Computed values

Q: What does GGA-PBE give for Ca2Ge in Fm-3m ((001) in-plane biaxial strain of +4.5%)?
A: The density is 2.510 g/cm³, the mean distance to the nearest neighbour is 3.204 Å, the shortest distance from Ca to its first shell of neighbours is 3.204 Å, the longest distance from Ca to its first shell of neighbours is 3.204 Å and the strain normal to the (001) plane is -1.179 %.

Q: What does BKS (force field) give for high quartz (SiO2) ((11-20) in-plane biaxial strain of +3%)?
A: The energy relative to the unstrained cell is 18.32 meV/atom and the mean in-plane stress, positive in tension is 7.161 GPa.

Q: What does r2SCAN+rVV10 give for matlockite (PbFCl) (P = 6 GPa)?
A: The mean electron mass is 0.39 electron masses.

Task: estimate the r²SCAN result for LiInSe2 in P3m1.
Answer: hole mass (harmonic mean over directions) 0.651 m_e

Task: estimate the AM05 result for SnGe3SeTe3 in Cm.
Answer: hole mass (harmonic mean over directions) 0.281 m_e

Task: estimate the GGA-PBE result for a freestanding sheet of ordered W0.5Mo0.5O2.
Answer: hole mass (harmonic mean over directions) 0.770 m_e

Task: estimate the r²SCAN result for Y2In in P6_3/mmc.
Answer: density of states within about 0.2 eV of the Fermi level 1.181 states/eV per atom

Task: estimate the GGA-PBE result for MgCd3Zn2O6 in P3m1 (P3m1 site ordering, fraction of unlike pairs = 25%).
Answer: lattice constant a 3.446 Å, lattice constant c 17.06 Å, density 5.570 g/cm³ and mean distance to the nearest neighbour 2.061 Å

Task: estimate the GGA-PBEsol result for PtNiGeSi in Pmn2_1 (+1.6% uniaxial deformation along [001], cell otherwise fixed).
Answer: mean distance to the nearest neighbour 2.411 Å, shortest distance from Ge to its first shell of neighbours 2.436 Å and longest distance from Ge to its first shell of neighbours 2.833 Å

Task: estimate the GGA-PBE result for CuCrS2 in R-3m.
Answer: mean electron mass 0.82 electron masses

Q: What does mBJ give for GaScAl2O6 in Imm2?
A: The calculated band gap is 4.6 eV.

Q: What does GGA-PBE give for t-ZrO2 ((110) in-plane biaxial strain of -3%)?
A: The lattice constant a is 3.591 Å, the lattice constant c is 5.122 Å, the density is 6.200 g/cm³, the mean distance to the nearest neighbour is 2.080 Å, the shortest distance from Zr to its first shell of neighbours is 2.080 Å and the longest distance from Zr to its first shell of neighbours is 2.080 Å.
Experimentally, unstrained ZrO2 (tetragonal, P42/nmc) has a = 5.11 Å (face-centred fluorite-type cell) and a density of 6.1 g/cm³ (high-temperature form).

Task: estimate the PET-OMAD-S (machine-learned potential) result for InGa2As3 in I-4m2 ((001) in-plane biaxial strain of +2.4%).
Answer: lowest optical phonon at the zone centre (negative if imaginary) 56.30 cm⁻¹

Q: What does HSEsol give for cubic perovskite LaCoO3 (remark: doubtful)?
A: The largest spin moment on one atom is 0.006 μB.

Q: What does GGA-PBE give for TaW6 in I4/mmm (+1.5% biaxial strain in the (001) plane)?
A: The density of states within about 0.2 eV of the Fermi level is 0.362 states/eV per atom, the energy relative to the unstrained cell is 11.99 meV/atom and the mean in-plane stress, positive in tension is 7.712 GPa.

Q: What does PET-OMat-S (machine-learned potential) give for TlInTi2S6 in Pmm2 (remark: doubtful: it relaxed to a cell whose proportions differ from the given one's by over 8%)?
A: The lowest optical phonon at the zone centre (negative if imaginary) is 19.64 cm⁻¹.

Task: estimate the GLLB-SC result for In3GaSe3S in P3m1 ((0001) in-plane biaxial strain of -1%).
Answer: mean electron mass 0.13 electron masses

Q: What does GGA-PBE give for a sheet of WMoS4 (-0.5% biaxial strain in its plane) (remark: without LO-TO splitting)?
A: The top optical phonon is 450 cm⁻¹.

Task: estimate the GGA-PBE result for Co2NiAg in F-43m (P = 10 GPa).
Answer: volume 12 Å³ per atom

Task: estimate the PET-OMAD-S (machine-learned potential) result for Pb3SnS2Se2 in Pmmm (-1% uniaxial strain along [100]).
Answer: energy relative to the unstrained cell 0.334 meV/atom and uniaxial stress, positive in tension -0.399 GPa

Task: estimate the GGA-PBE result for HfSnGe3SiN8 in Pm.
Answer: lattice constant a 8.164 Å, lattice constant b 3.194 Å, lattice constant c 8.257 Å, density 5.677 g/cm³, mean distance to the nearest neighbour 1.850 Å and β of the conventional cell 117.1 °

Q: What does HSE06@PBE give for ordered CdS0.5Se0.5 in P3m1?
A: The calculated band gap is 1.6 eV.

Task: estimate the MACE-MPA-0 (machine-learned potential) result for NaLaRu2O6 in P4/mmm.
Answer: lowest optical phonon at the zone centre (negative if imaginary) 10.13 cm⁻¹

Q: What does GGA-PBEsol give for HfSnO4 in R-3m?
A: The calculated smallest direct gap is 2.808 eV.

Task: estimate the PW91 result for Mn2Co3Au3 in P-4m2.
Answer: calculated band gap 0.0 eV

Q: What does WC give for MnS in P63/mmc (at 9 GPa) (remark: doubtful)?
A: The mean Fermi velocity is 2.593 10⁵ m/s.

Q: What does SevenNet-0 (machine-learned potential) give for PtNiSi2 in Pmn2_1?
A: The volume is 14 Å³ per atom.

Task: estimate the rev-vdW-DF2 result for Ge2As2Te5 in P3m1 (P3m1 order with 14% unlike pairs).
Answer: volume 28 Å³ per atom

Q: What does GGA-PBE give for Y3NiGe2 in Pnma?
A: The calculated gap between filled and empty bands at the mesh's k-points, which can be wider than the band gap (0 if under 0.1 eV) is 0.00 eV.

Task: estimate the PBE+D3 result for Ga3As2Sb in I-4m2.
Answer: shear modulus (Hill average) 35.78 GPa, Young's modulus (Hill average) 88.98 GPa, elastic constant C11 110.8 GPa, elastic constant C12 21.05 GPa, elastic constant C13 41.31 GPa and elastic constant C33 91.32 GPa

Task: estimate the DFT-LDA result for SnGeSb2Te5 in Cm (+2% uniaxial strain along [001]).
Answer: volume 31 Å³ per atom

Task: estimate the SCAN result for Nb5Al2C3 in R-3m (+2.25% biaxial strain in the (0001) plane).
Answer: calculated band gap 0.0 eV